Computed values

When an Ir$_\text{Ge}$ center in α-germanium monotelluride (space group R3m) (chemical potentials referenced to the elemental phases) is calculated with rev-vdW-DF2 with HSE06 band edges (remark: not checked against measurements), the formation energy with Fermi level in mid gap is 1.13 eV and the most stable charge with Fermi level in mid gap is -3 e.
When an Al$_\text{i}$ center in quartz-type germania (chemical potentials referenced to the elemental phases) is calculated with r²SCAN with HSE06 band edges (remark: a lower state may be missing; an unsure finite-size correction; not checked against measurements), the formation energy with Fermi level in mid gap is -2.39 eV and the most stable charge with Fermi level in mid gap is 3 e.
We ran rev-vdW-DF2 with HSE06 band edges on a Cr$_\text{i}$ center in rhombohedral BTO (chemical potentials referenced to the elemental phases) (remark: a lower state may be missing; not checked against measurements) and found that its formation energy with Fermi level in mid gap is 1.76 eV and its most stable charge with Fermi level in mid gap is 2 e.
We ran rev-vdW-DF2 with HSE06 band edges on a Ge$_\text{Ga}$ center in hexagonal gallium(III) nitride (chemical potentials referenced to the elemental phases) (remark: not checked against measurements) and found that its formation energy with Fermi level in mid gap is 0.46 eV and its most stable charge with Fermi level in mid gap is 1 e.
We ran rev-vdW-DF2 with HSE06 band edges on a Cl$_\text{N}$ center in anosovite-type tantalum(V) nitride (Wyckoff position 8f, coordinated by 3 Ta at 2.01 Å on average, all Δμ = 0) (remark: not converged with the cell's size; not checked against measurements) and found that its formation energy with Fermi level in mid gap is -0.29 eV and its most stable charge with Fermi level in mid gap is 2 e.
We ran rev-vdW-DF2 with HSE06 band edges on interstitial Ni in In3AlAs4 (space group P-43m) (an ordered alloy, with the pure elements as reservoirs) (remark: a lower state may be missing; not checked against measurements) and found that its formation energy with Fermi level in mid gap is 1.30 eV and its most stable charge with Fermi level in mid gap is 0.00 e.
We ran DFT-HSE06 on a P$_\text{Te}$ center in alpha-tellurium dioxide (chemical potentials referenced to the elemental phases) (remark: not checked against measurements) and found that its formation energy with Fermi level in mid gap is -2.71 eV, its most stable charge with Fermi level in mid gap is 1 e, its formation energy with Fermi level at valence band top (charge +1) is -4.81 eV, its formation energy with Fermi level at valence band top (charge 0) is -2.53 eV and its formation energy with Fermi level at valence band top (charge -1) is -0.17 eV.
We ran DFT-HSE06 on an In$_\text{Sn}$ center in romarchite (stannous oxide) (chemical potentials referenced to the elemental phases) (remark: an unsure finite-size correction; not checked against measurements) and found that its formation energy with Fermi level in mid gap is 0.17 eV, its most stable charge with Fermi level in mid gap is -1 e and its formation energy with Fermi level at valence band top (charge -1) is 0.34 eV.